{"formula": "Mn₂Fe₂Pt₂CoNi", "sg": "Pc", "case": "2 + 2 superlattice", "xc": "GGA-PBEsol", "mean distance from Ni to its 12 nearest neighbours [Å]": 2.600, "mean distance from Co to its 12 nearest neighbours [Å]": 2.600}
{"formula": "Co₂NiCu", "sg": "P2/m", "xc": "GGA-PBEsol", "mean distance from Ni to its 12 nearest neighbours [Å]": 2.466}
{"formula": "NiIr", "sg": "Pmmn", "case": "2 + 2 superlattice", "xc": "GGA-PBE", "mean distance from Ni to its 12 nearest neighbours [Å]": 2.621}
{"formula": "Ag2Cu2NiPdSn2", "sg": "Pm", "case": "1 + 1 superlattice", "xc": "GGA-PBEsol", "mean distance from Ni to its 12 nearest neighbours [Å]": 2.787, "mean distance from Pd to its 12 nearest neighbours [Å]": 2.798}